Calculated properties

Task: estimate the DFT (PBEsol) result for the cesium indium fluoride Cs<sub>4</sub>InF<sub>5</sub> [I4].
Answer: computed direct band gap 3.939 eV

Q: What does MACE-MPA-0 (machine-learned potential) give for the lead hafnium tin oxide Pb<sub>3</sub>Hf<sub>2</sub>SnO<sub>9</sub> [P3m1]?
A: The atomic volume is 14.5 Å³/atom.